Calculated properties

| Crystal | Symmetry | System | Theory | Lattice constant a [Å] | Density [g/cm³] | Mean distance to the nearest neighbour [Å] | Shortest distance from F to its first shell of neighbours [Å] | Longest distance from F to its first shell of neighbours [Å] |
|---|---|---|---|---|---|---|---|---|
| TaF4 | I4/mmm | -3% biaxial strain in the (001) plane | r2SCAN+D3(BJ) | 3.943 | 7.023 | 1.927 | 1.897 | 1.971 |